Calculated properties

Crystal; Case; Theory; Remark; Initial-state zinc 1s core-electron binding energy minus its mean value in the film without defects [eV]; ΔE_B(Zn 1s, initial state) with respect to the same site in the defect-free cell [eV]
a-In-Zn-O (cation ratio In:Zn = 1:3); "Zn atom (bonded to 4 O; 3.63 Å from the defect) at an O vacancy holding two H (charge +2; as one H on metal and a hydroxyl; the missing O was bonded to 1 In and 3 Zn; nearest metals Zn at 2.0 Å, Zn at 2.3 Å, Zn at 2.4 Å, In at 2.4 Å and Zn at 3.2 Å)"; r²SCAN; "not checked against measurements; a learned potential made the glass; without the cell's charged background, about 0.2 eV higher per unit of positive charge; with the core hole its sign may differ"; -0.13; 0.01
In-Ga-Zn oxide (amorphous, 1:1:2 metal atomic ratio); "Zn atom (bonded to 4 O; 3.23 Å from the defect) at an O vacancy (charge 0; the missing O was bonded to 1 In, 1 Ga and 1 Zn; nearest metals Ga at 1.4 Å, In at 1.8 Å, Zn at 2.4 Å, Zn at 3.2 Å and Zn at 3.3 Å)"; r²SCAN; "not checked against measurements; a learned potential made the glass; with the core hole its sign may differ"; 0.15; -0.07
In-Ga-Zn oxide (amorphous, 1:3:6 metal atomic ratio); "Zn atom (bonded to 5 O; to 4 O without the defect; 3.00 Å from the defect) at an O vacancy (charge 0; the missing O was bonded to 2 Ga and 1 Zn; nearest metals Ga at 1.3 Å, Ga at 1.3 Å, Zn at 3.0 Å, Zn at 3.0 Å and Zn at 3.5 Å)"; r²SCAN; "not checked against measurements; a learned potential made the glass; includes a lasting rearrangement of the glass; with the core hole its sign may differ"; 0.39; 0.36
a-InGaZnO4 (cooling rate 3 K/ps); "Zn atom (bonded to 5 O; 3.76 Å from the defect) at an O vacancy holding one H (charge -1; as H on metal; the missing O was bonded to 2 Ga and 2 Zn; nearest metals Zn at 1.3 Å, Zn at 1.6 Å, Ga at 2.3 Å, In at 2.8 Å and Ga at 3.2 Å)"; r²SCAN; "not checked against measurements; a learned potential made the glass; it may ionize in a larger cell; metals trap two of the electrons, and in HSE06 such forms are almost never as stable as charge +1; without the cell's charged background, about 0.2 eV higher per unit of positive charge; with the core hole its sign may differ"; 0.14; -0.04
In-Ga-Zn oxide (amorphous, 2:1:2 metal atomic ratio); "Zn atom (bonded to 4 O; 3.73 Å from the defect) at interstitial H (charge -1; as a hydroxyl; nearest metals Zn at 2.5 Å, In at 2.7 Å, Ga at 2.7 Å, Ga at 2.9 Å and Ga at 3.0 Å)"; r²SCAN; "not checked against measurements; a learned potential made the glass; it may ionize in a larger cell; metals trap two of the electrons, and in HSE06 such forms are almost never as stable as charge +1; includes a lasting rearrangement of the glass; without the cell's charged background, about 0.2 eV higher per unit of positive charge; with the core hole its sign may differ"; -0.29; -0.09
In-Ga-Zn oxide (amorphous, 3:1:2 metal atomic ratio); "Zn atom (bonded to 4 O; 3.76 Å from the defect) at an O vacancy (charge +2; the missing O was bonded to 1 In, 1 Ga and 2 Zn; nearest metals Zn at 2.0 Å, Zn at 2.3 Å, In at 2.6 Å, Ga at 2.6 Å and In at 3.3 Å)"; r²SCAN; "not checked against measurements; a learned potential made the glass; without the cell's charged background, about 0.2 eV higher per unit of positive charge; with the core hole its sign may differ"; 0.11; 0.09
amorphous In-Zn oxide (In:Zn = 1:5); "Zn atom (bonded to 4 O; 3.47 Å from the defect) at interstitial H (charge +1; as a hydroxyl; nearest metals Zn at 2.4 Å, Zn at 2.4 Å, Zn at 2.4 Å, Zn at 2.5 Å and Zn at 2.5 Å)"; r²SCAN; "not checked against measurements; a learned potential made the glass; without the cell's charged background, about 0.2 eV higher per unit of positive charge; with the core hole its sign may differ"; -0.17; 0.10
a-Ga-Zn-O (cation ratio Ga:Zn = 1:2); "Zn atom (bonded to 4 O; 3.84 Å from the defect) at an O vacancy (charge +2; the missing O was bonded to 1 Ga and 2 Zn; nearest metals Zn at 2.5 Å, Zn at 2.5 Å, Ga at 2.9 Å, Ga at 3.1 Å and Ga at 3.4 Å)"; r²SCAN; "not checked against measurements; a learned potential made the glass; includes a lasting rearrangement of the glass; without the cell's charged background, about 0.2 eV higher per unit of positive charge; with the core hole its sign may differ"; -0.11; 0.12
a-In-Zn-O (cation ratio In:Zn = 2:1); "Zn atom (bonded to 4 O; 2.66 Å from the defect) at interstitial H (charge -1; as a hydroxyl; nearest metals In at 2.6 Å, Zn at 2.7 Å, In at 2.7 Å, In at 2.7 Å and Zn at 2.8 Å)"; r²SCAN; "not checked against measurements; a learned potential made the glass; it may ionize in a larger cell; metals trap two of the electrons, and in HSE06 such forms are almost never as stable as charge +1; without the cell's charged background, about 0.2 eV higher per unit of positive charge; with the core hole its sign may differ"; -0.01; 0.07
In-Ga-Zn oxide (amorphous, 4:2:3 metal atomic ratio); "Zn atom (bonded to 4 O; 3.62 Å from the defect) at an O vacancy (charge 0; the missing O was bonded to 3 In and 1 Zn; nearest metals In at 1.8 Å, Zn at 1.8 Å, In at 2.5 Å, In at 3.1 Å and Zn at 3.6 Å)"; r²SCAN; "not checked against measurements; a learned potential made the glass; with the core hole its sign may differ"; 0.13; 0.03
In-Ga-Zn oxide (amorphous, 10:1:1 metal atomic ratio); "Zn atom (neighbours O at 2.01, 2.01, 2.02, 2.13 and 2.43 Å; nearest metal Ga at 3.01 Å; 2.42 Å from the defect) at interstitial H (charge +1; as a hydroxyl; nearest metals Zn at 2.4 Å, In at 2.6 Å, Ga at 2.6 Å, In at 2.7 Å and In at 2.8 Å)"; r²SCAN; "not checked against measurements; a learned potential made the glass; without the cell's charged background, about 0.2 eV higher per unit of positive charge; with the core hole its sign may differ"; 0.34; 0.31
In-Ga-Zn oxide (amorphous, 2:1:1 metal atomic ratio); "Zn atom (bonded to 4 O and 1 H; to 4 O without the defect; 1.85 Å from the defect) at an O vacancy holding two H (charge +2; as one H on metal and a hydroxyl; the missing O was bonded to 1 In, 1 Ga and 1 Zn; nearest metals Ga at 1.8 Å, Zn at 2.1 Å, In at 2.1 Å, Ga at 3.0 Å and Zn at 3.6 Å)"; r²SCAN; "not checked against measurements; a learned potential made the glass; includes a lasting rearrangement of the glass; without the cell's charged background, about 0.2 eV higher per unit of positive charge; with the core hole its sign may differ"; 0.70; 0.64
In-Ga-Zn oxide (amorphous, 1:2:1 metal atomic ratio); "Zn atom (bonded to 4 O; 2.54 Å from the defect) at interstitial H (charge -1; as a hydroxyl; nearest metals Zn at 2.5 Å, Zn at 2.5 Å, Zn at 2.5 Å, Ga at 3.2 Å and Ga at 3.2 Å)"; r²SCAN; "not checked against measurements; a learned potential made the glass; metals trap two of the electrons, and in HSE06 such forms are almost never as stable as charge +1; includes a lasting rearrangement of the glass; without the cell's charged background, about 0.2 eV higher per unit of positive charge; with the core hole its sign may differ"; 0.38; 0.39
amorphous In-Ga-Zn oxide (In:Ga:Zn = 5:1:6); "Zn atom (bonded to 4 O; 3.82 Å from the defect) at an O vacancy (charge 0; the missing O was bonded to 2 In and 2 Zn; nearest metals Zn at 2.1 Å, In at 2.3 Å, Zn at 2.3 Å, In at 2.5 Å and Zn at 2.9 Å)"; r²SCAN; "not checked against measurements; a learned potential made the glass; it may ionize in a larger cell; with the core hole its sign may differ"; 0.24; 0.20
amorphous In-Ga-Zn oxide (In:Ga:Zn = 1:3:2); "Zn atom (bonded to 4 O and 1 H; to 5 O without the defect; 1.85 Å from the defect) at an O vacancy holding one H (charge -1; as H on metal; the missing O was bonded to 1 Ga and 3 Zn; nearest metals Ga at 1.6 Å, Zn at 1.6 Å, Ga at 2.0 Å, Ga at 3.2 Å and Ga at 3.3 Å)"; r²SCAN; "not checked against measurements; a learned potential made the glass; it may ionize in a larger cell; metals trap two of the electrons, and in HSE06 such forms are almost never as stable as charge +1; without the cell's charged background, about 0.2 eV higher per unit of positive charge; with the core hole its sign may differ"; -0.02; 0.15
amorphous In-Zn oxide (In:Zn = 1:1); "Zn atom (bonded to 4 O; 3.04 Å from the defect) at interstitial H (charge -1; as a hydroxyl; nearest metals Zn at 2.0 Å, In at 2.4 Å, In at 2.7 Å, In at 2.7 Å and In at 3.0 Å)"; r²SCAN; "not checked against measurements; a learned potential made the glass; metals trap two of the electrons, and in HSE06 such forms are almost never as stable as charge +1; without the cell's charged background, about 0.2 eV higher per unit of positive charge; with the core hole its sign may differ"; 0.12; -0.08
a-Ga-Zn-O (cation ratio Ga:Zn = 1:1); "Zn atom (bonded to 4 O; 2.68 Å from the defect) at an O vacancy holding two H (charge +2; as one H on metal and a hydroxyl; the missing O was bonded to 2 Ga and 1 Zn; nearest metals Ga at 1.7 Å, Ga at 2.1 Å, Zn at 2.2 Å, Zn at 3.3 Å and Zn at 3.5 Å)"; r²SCAN; "not checked against measurements; a learned potential made the glass; without the cell's charged background, about 0.2 eV higher per unit of positive charge; with the core hole its sign may differ"; 0.34; -0.07
a-In-Zn-O (cation ratio In:Zn = 1:2); "Zn atom (bonded to 5 O; 2.60 Å from the defect) at interstitial H (charge -1; as a hydroxyl; nearest metals Zn at 2.3 Å, Zn at 2.6 Å, Zn at 2.6 Å, Zn at 2.6 Å and Zn at 2.7 Å)"; r²SCAN; "not checked against measurements; a learned potential made the glass; it may ionize in a larger cell; metals trap two of the electrons, and in HSE06 such forms are almost never as stable as charge +1; without the cell's charged background, about 0.2 eV higher per unit of positive charge; with the core hole its sign may differ"; 0.05; 0.16
In-Ga-Zn oxide (amorphous, 5:1:3 metal atomic ratio); "Zn atom (neighbours O at 1.98, 1.99 and 1.99 Å; H at 1.63 Å; nearest metal Zn at 2.86 Å; 1.63 Å from the defect) at interstitial H (charge -1; as H on metal; nearest metals Zn at 1.6 Å, Zn at 1.7 Å, Zn at 2.9 Å, In at 2.9 Å and Ga at 3.0 Å)"; r²SCAN; "not checked against measurements; a learned potential made the glass; usually not the lowest form at this charge; without the cell's charged background, about 0.2 eV higher per unit of positive charge; with the core hole its sign may differ"; 0.19; -0.10